Calculated properties

Calculations on a F dopant on a C site paired with a Ti dopant on a Si site in 4H-SiC (4H polytype, -1 charge state, at the C site with 4 Si neighbors at 1.89 Å and the Si site with 4 C neighbors at 1.89–1.90 Å) with r2SCAN meta-GGA (remark: such values missed their lab check) yield an initial-state ΔBE(C 1s) vs. defect-free crystal (single atom at r = 2.4 Å from defect center) of -0.83 eV, an initial-state ΔBE(C 1s) vs. defect-free crystal (single atom at r = 2.5 Å from defect center) of -0.84 eV, an initial-state ΔBE(C 1s) vs. defect-free crystal (single atom at r = 2.9 Å from defect center) of -0.84 eV, a C 1s binding energy shift from the defect-free crystal in the initial-state approximation, for one atom 3.0 Å from the defect centre (lower value of 2 site types at this distance) of -0.41 eV, an initial-state C 1s core-level shift (CLS, binding-energy scale) from pristine bulk for one atom in the shell 3.0 Å from the defect center, higher in value of the shell's 2 site classes of -0.32 eV and an initial-state ΔBE(C 1s) vs. defect-free crystal (single atom at r = 3.2 Å from defect center) of -0.39 eV.